Compound	Symmetry	System	Functional	Remark	Result
In substituting for Si near the a-SiO₂/a-InGaZnO₄ interface	-	2.1 Å into the amorphous SiO2 from interface 2, at a site bonded to 4 O	HSE	one site in one model; includes a wider rearrangement of the stack; involves a charge at which the stack's own anions bond to each other; not converged with the cell's size; this method missed its lab check; includes rebonding	1D configuration coordinate offset ΔQ, charge states +1/-1 12.4 amu^½ Å
A-type La₂O₃	-	vanadium on the lanthanum site, net spin 3 μB at charge -1 and 4 μB at charge -2, in a metastable form at charge -2	HISS	-	mass-weighted lattice relaxation ΔQ between the -1 and -2 charge states 3.12 amu^½ Å; maximum atomic displacement between charge states -1 and -2 0.12 Å
α-Al₂O₃	R3̄c	silicon on the aluminum site (SiAl), net spin 1 μB at charge -2 and 0 μB at charge -3	HSE	-	mass-weighted lattice relaxation ΔQ between the -2 and -3 charge states 5.17 amu^½ Å; maximum atomic displacement between charge states -2 and -3 0.74 Å
cubic CdTe	-	vacant cadmium site (VCd), net spin 1 μB at charge -1 and 0 μB at charge -2	DD-r2SCAN	one charge is never the lowest (negative U)	mass-weighted lattice relaxation ΔQ between the -1 and -2 charge states 6.35 amu^½ Å; maximum atomic displacement between charge states -1 and -2 0.32 Å
diamond cubic Si	Fd-3m	Sn on Si's site next to interstitial Ni, net spin 1 μB at charge +1 and 0 μB at charge 0	HISS	the pair isn't bound at some charges	mass-weighted lattice relaxation ΔQ between the +1 and 0 charge states 1.19 amu^½ Å; maximum atomic displacement between charge states +1 and 0 0.09 Å
cubic GaAs	-	tantalum on the gallium site (TaGa), net spin 1 μB at charge +1 and 2 μB at charge 0	HISS	-	mass-weighted lattice relaxation ΔQ between the +1 and 0 charge states 1.33 amu^½ Å; maximum atomic displacement between charge states +1 and 0 0.04 Å
wurtzite GaN	P6₃mc	iron interstitial defect (Feᵢ), net spin 4 μB at charge +2 and 3 μB at charge +1	r²SCAN	-	mass-weighted lattice relaxation ΔQ between the +2 and +1 charge states 3.66 amu^½ Å; maximum atomic displacement between charge states +2 and +1 0.38 Å
wurtzite ZnO	P63mc	Cu on Zn's site next to interstitial H, net spin 1 μB at charge +1 and 0 μB at charge 0	r²SCAN	-	mass-weighted lattice relaxation ΔQ between the +1 and 0 charge states 3.19 amu^½ Å; maximum atomic displacement between charge states +1 and 0 0.33 Å